{"formula": "AlN(101̄0)/CaGa₂As₂(101̄4)", "xc": "r²SCAN+rVV10 with HSE06 band edges", "VBO (AlN relative to CaGa₂As₂) [eV]": -3.40, "CBO (AlN relative to CaGa₂As₂) [eV]": 1.84}
{"formula": "HfO₂(011) (Pbca)/CaNb₂O₄(010)", "xc": "r²SCAN+rVV10 with HSE06 band edges", "VBO (HfO₂ relative to CaNb₂O₄) [eV]": -4.29, "CBO (HfO₂ relative to CaNb₂O₄) [eV]": -0.38}